Computed values

Compound & Symmetry & System & Method & Result & observed \\
\hline
magnesium metasilicate (MgSiO3) & R32, no. 155 & - & PBE & enthalpy of formation -2.6 eV/atom & MgSiO3 (enstatite, Pbca): formation enthalpy = -1545 kJ/mol (298 K) \\
IrMoO5 (010) surface & Amm2, no. 38 & 7.9 Å film & r²SCAN & work function 5.3 eV & - \\